Computed values

Compound & Symmetry & Theory & Result \\
\hline
YMg30CrO32 & P4/mmm & r2SCAN+U & magnetization 0.094 T; spin polarization of the density of states at the Fermi level 83 % \\
LaZrCo10 & Pmmm, #47 & r2SCAN & magnetization 1.05 T; spin polarization of the density of states at the Fermi level -56 % \\
ScPuO4 & R-3m & r2SCAN+U & magnetization 0.50 T \\
SrPaMoO6 & P-31c & r2SCAN & magnetization 0.084 T \\
SrCuNpS3 & Cmcm & r2SCAN & magnetization 0.34 T \\
Ba6Cu2Al & Immm & r2SCAN & magnetization 0.003 T; spin polarization of the density of states at the Fermi level -15 % \\
KSnVCl6 & P312, #149 & r2SCAN+U+rVV10 & magnetization 0.090 T \\
Ti2MoCo6Ni3 & R3m & r2SCAN & magnetization 0.33 T; spin polarization of the density of states at the Fermi level -38 % \\
Sc12MgFe6 & Im-3, #204 & r2SCAN & magnetization 0.22 T; spin polarization of the density of states at the Fermi level -9 % \\
RbNpV2O8 & C2/m & r2SCAN & magnetization 0.10 T \\
Sr2EuSbO6 & R-3, #148 & r2SCAN & magnetization 0.48 T \\
KLiNp2Br8 & P-1, #2 & r2SCAN+U & magnetization 0.22 T \\